Calculated properties

| compound | symmetry | case | functional | remark | result |
|---|---|---|---|---|---|
| the gas-phase dissociative ionization e⁻ + GeHF2Cl → GeHF2 + Cl⁺ + 2 e⁻ | - | - | ωB97M-V//ωB97X-D3(BJ) | not checked against measurements | thermochemical threshold energy at 0 K 17.07 eV |
| the reaction Al(CH3CH(CH2)CH3)2(CH2CHCH2)* → Al(CH3CH(CH2)CH3)(CH2CHCH2)* + CH3CH(CH2)CH3* on Al/Co-terminated CoAl(110) | - | - | rev-vdW-DF2 | this method missed its lab check | energy of the transition state relative to the gas-phase reactant -2.79 eV |
| gaseous Ga(C17H30N3)(Me)2 (C17H30N3 has SMILES C1CCC(N=C([N-]C2CCCCC2)N2CCCC2)CC1) | - | from the crystal with space group Pbcn, 4 formula units per primitive cell, hypothetical packing copied from the Al analogue | rev-vdW-DF2 | - | dipole moment 4.51 D; mean Ga-N bond length 2.031 Å; mean Ga-C bond length 1.979 Å |
| amorphous InGaZnO4 | - | O atom (neighbours Ga at 1.92 Å (which has 4 O), Zn at 1.97 Å (4 O), In at 2.13 Å (5 O), Zn at 2.25 Å (5 O); 2.48 Å from the defect) at an O vacancy (charge 0; the missing O was bonded to 3 In and 1 Ga; nearest metals Ga at 1.8 Å, In at 2.0 Å, In at 2.3 Å, In at 2.6 Å and Ga at 3.6 Å), 1 eV broadening, energy scale calibrated to ZnO's measured peak | r²SCAN with half a core hole | such values missed their lab check; a learned potential made the glass; it may ionize in a larger cell | onset of the O K-edge absorption (where the cross-section reaches 0.25 Mb) 531.31 eV; centroid of the O K-edge absorption (over 528 to 548 eV) 538.73 eV; peak energy of the O K-edge absorption (1st of 3 peaks) 532.3 eV; peak energy of the O K-edge absorption (2nd of 3 peaks) 534.5 eV; peak energy of the O K-edge absorption (3rd of 3 peaks) 541.0 eV |
| clean copper (111) surface | - | tricarbonyl(trimethylenemethane)ruthenium adsorbed on a full inhibitor layer of butylamine (bound by BuNH2 → C4H10N* + ½ H2; 6.1 per nm²), less one molecule per cell,, surface cell area 1.48 nm², p = 10 Pa | transition-state theory on r²SCAN+rVV10 | not checked against measurements; with estimated vibrations | log10 of the equilibrium fractional coverage by the intact molecule, ignoring reactions (250 °C) -9.4 |
| quartz (silica) | P3₂21 | B-As pair (BSi–AsSi), charge 0, C1 symmetry, local vibrational mode: the 2nd highest of 3, in a phonon gap | RPBE at r²SCAN's lattice | its lab check passed, but had no case like this; the structure may be metastable in r2SCAN | harmonic wavenumber 888 cm-1 |
| monoclinic hafnia | P2₁/c | Fe-for-Hf substitution (FeHf), -2 charge state, S = 2, near-C1 symmetry | DD-PBE0 on HSE06 geometries | - | net spin on all the Fe atoms 3.73 electrons; net spin on all the Hf atoms 0.02 electrons; net spin on all the O atoms 0.25 electrons |
| the gas-phase reaction Al(CH3CH(CH2)CH3)2(MeCp) → Al(CH3CH(CH2)CH3)(CH3CHCH2)(MeCp) + CH3 | - | - | a collision-limit estimate on CCSD(T)//PBE0-D3(BJ) with Lindemann falloff | not checked against measurements | log10 of an upper bound on the rate constant in s⁻¹ (300 °C, in 100 Pa of N2) -11.4 |
| monoclinic zirconium dioxide | P2₁/c | As-for-O substitution (AsO), charge state -1, at the O site coordinated by 3 Zr at 2.05–2.16 Å | r²SCAN | such values missed their lab check, which had only other elements | initial-state Zr 3d binding-energy shift from the perfect crystal (one atom 2.5 Å from the defect's centre, the lower in value of 2 sorts there) -0.65 eV; initial-state Zr 3d binding-energy shift from the perfect crystal (one atom 2.5 Å from the defect's centre, the higher in value of 2 sorts there) -0.58 eV; initial-state Zr 3d binding-energy shift from the perfect crystal (one atom 2.7 Å from the defect's centre) -0.28 eV; initial-state Zr 3d binding-energy shift from the perfect crystal (one atom 2.8 Å from the defect's centre) -0.21 eV; initial-state Zr 3d binding-energy shift from the perfect crystal (one atom 3.1 Å from the defect's centre) -0.12 eV; initial-state Zr 3d binding-energy shift from the perfect crystal (one atom 5.0 Å from the defect's centre) -0.30 eV |
| gas-phase reaction Ag(tfac) → Ag + tfac | - | tfac: trifluoroacetylacetonato | a collision-limit estimate on CCSD(T)//PBE0-D3(BJ) | not checked against measurements | log10 of an upper bound on the high-pressure rate constant in s⁻¹ (200 °C) -11.2; log10 of an upper bound on the high-pressure rate constant in s⁻¹ (300 °C) -6.3; log10 of an upper bound on the high-pressure rate constant in s⁻¹ (400 °C) -2.9 |
| Al_Ni substitutional defect at the (011) twin boundary of MnP-type NiSi | - | solute coverage 1.51 atoms/nm² | LAK + Landauer transport | the same calculation in r2SCAN missed its lab check on pure metals' clean boundaries; may not be converged | specific resistance added to the clean boundary's -0.070 fΩ m²; specific resistance 1.81 fΩ m²; mean electron reflection probability 50.3 %; Landauer conductance per area 0.2780 ×10¹⁵ S/m² |
| clean TiN (100) facet | - | reaction [C5H7O2]* + TiCl4 → Cl* + [C5H7O2]TiCl3* at a full inhibitor layer of acetylacetone (enol) (bound by Hacac → C5H7O2* + ½ H2; 3.4 per nm²), surface cell area 1.78 nm², p = 10 Pa | transition-state theory on r²SCAN+rVV10 | not checked against measurements; from a constrained structure, not a true saddle; in the adsorbed product the ligand only bridges to the surface; other bonds change too; the adsorbed precursor is ionized, so this holds only at about one per cell; the product can fall back, so it assumes a further step that takes 1 s; the top may be a constrained point on the way into the layer; with estimated vibrations | log10 of the net rate per site in s⁻¹, ignoring competing reactions (150 °C) -8.9; log10 of the net rate per site in s⁻¹, ignoring competing reactions (250 °C) -7.4; log10 of the net rate per site in s⁻¹, ignoring competing reactions (350 °C) -7.8 |
| layer of adsorbed C₆H₆ on Si/Ti-terminated C54-phase TiSi₂(131) (lattice parameters a < b < c) | - | periodic surface cell of 1.11 square nanometres | optB88-vdW//rev-vdW-DF2 | not checked against measurements; a forced packing, past saturation | mean adsorption energy per adsorbate (negative if bound) (3.6 per nm²) -0.59 eV |
| W adatom overlayer on Si-terminated WSi₂(112) (tetragonal phase) | - | periodic surface cell of 1.24 square nanometres | optB88-vdW//rev-vdW-DF2 | not checked against measurements | mean formation energy per adsorbate (0.8 per nm², against W(s)) 1.44 eV; mean formation energy per adsorbate (17.7 per nm², against W(s)) 0.87 eV; mean formation energy per adsorbate (19.3 per nm², against W(s)) 0.93 eV |
| β-silicon nitride | - | Bi-for-Si substitution (BiSi), charge +1, atom: Bi with 4 N at 2.02 to 2.04 Å, part of the defect | HSE06 ΔSCF on r²SCAN geometries | such values missed their lab check, which had only other elements; the frozen core may make Bi's shifts too large | core-level Bi 4f binding-energy shift (relative to Bi on Si's site at charge -1) 2.17 eV |
| non-crystalline In–Ga–Zn oxide with [In]:[Ga]:[Zn] = 2:2:1 | - | O atom (bonded to 1 In and 2 Ga; 2.52 Å from the defect) at interstitial H (charge +1; as a hydroxyl; nearest metals Ga at 2.4 Å, Zn at 2.6 Å, In at 2.7 Å, Ga at 2.8 Å and In at 2.9 Å) | LAK on r²SCAN geometries | such values missed their lab check; a learned potential made the glass; the sign means little, as η is near 1 | quadrupole coupling C_Q of ¹⁷O 4.42 MHz |
| glassy SrTiO₃ | - | reaction Sr-O + H2O → Sr-OH + H-O of one molecule with one Sr-O bond, at one 2.41 Å bond picked for a low product, with the attacked Sr bonded to 7 O, and the leaving O to 1 Ti and 3 Sr at angles of 98°, 112° and 116° to the bond | r²SCAN on r²SCAN+rVV10 geometries | the same calculation in r2SCAN+rVV10 missed its lab check on reaction energies; a learned potential made the glass; other bonds change too; the search is unsure in glasses with a metal; the attacked bond doesn't fully break | reaction energy (from the free gas and the empty glass, negative if favourable) -0.95 eV |
| cubic indium(III) oxide | - | Nb-for-In substitution (NbIn), 1 × 10²⁰ cm⁻³ defects in the +2 charge state on C2 indium sites, excluding phonon scattering by free carriers | PBEsol (partly with r²SCAN force constants) + T-matrix and Boltzmann transport | the same calculation in r2SCAN missed its lab check on dopants that give free carriers; the defect's scattering is probably a little low | reduction of the lattice thermal conductivity at 300 K 8.7 %; added thermal resistivity at 300 K 7.5 m K/kW |
| unimolecular decomposition of TeO₂F₂(g) to TeOF₂(g) and O(g) | - | - | CCSD(T)//ωB97X-D3(BJ) | not checked against measurements | bond dissociation energy at 0 K 2.01 eV |
| wurtzite AlN with Ga on 8.33% of the cation sites and Y on 8.33% of the cation sites | - | stress-free, one quasi-random Al40Ga4Y4N48 cell | r²SCAN+rVV10 | this method missed its lab check | optical permittivity perpendicular to c 4.58; optical permittivity along c 4.71 |
| wurtzite GaN | P63mc | interstitial Pt, net spin 0 μB at charge +4 and 1 μB at charge +3 | r²SCAN | one charge is never the lowest (negative U); one charge would lose its carrier to a band; from an extrapolated curve; such barriers missed their lab check, and real ones can be far lower | classical capture barrier from the configuration-coordinate curves (electron capture at charge +4) 1.52 eV |
| gas-phase dissociation Ga(OMe)2 → Ga(OMe) + OCH3 | - | - | PBE0-D3(BJ)//ωB97X-D3(BJ) | not checked against measurements | bond dissociation energy at 0 K 1.44 eV |
| TiN(111), with a full layer of O in the places of the next N, and H on one O in three versus methylated amorphous SiO2 (a model of SiOCH), with 2.8 Si-CH3 and 1.4 OH per nm² | - | initial uptake of bis(ethylcyclopentadienyl)ruthenium after the inhibitor bis(dimethylamino)dimethylsilane (100 Pa; a layer with a one-molecule gap in each cell wherever it stays, which leaves SiOCH with none), precursor supplied at 10 Pa | transition-state theory on r²SCAN+rVV10 (no better than guessing on published processes) | this method missed its lab check on sticking probabilities; first steps on ideal surfaces, not a film's selectivity; one patch of a glass that a learned potential made; the limits are for a further step that takes 1 s or no time; the slab may have a lower form; this approach missed its lab check on selectivity; uptake on SiOCH may be too high; uptake on oxidised TiN is rough | lower limit of log10 of the uptake rate on oxidised TiN over that on SiOCH (150 °C) 2.2; upper limit of log10 of the uptake rate on oxidised TiN over that on SiOCH (150 °C) 22.8 |
| non-crystalline In–Ga–Zn oxide with [In]:[Ga]:[Zn] = 1:3:2 | - | O atom (bonded to 1 In, 1 Ga and 1 Zn; 2.87 Å from the defect) at interstitial H (charge -1; as a hydroxyl; nearest metals Ga at 2.4 Å, Zn at 2.6 Å, In at 2.9 Å, Zn at 3.0 Å and Zn at 3.0 Å) | HSE06 on r²SCAN geometries | such values missed their lab check; a learned potential made the glass; metals trap two of the electrons, and in HSE06 such forms are almost never as stable as charge +1; includes a lasting rearrangement of the glass | quadrupole coupling C_Q of ¹⁷O 2.77 MHz |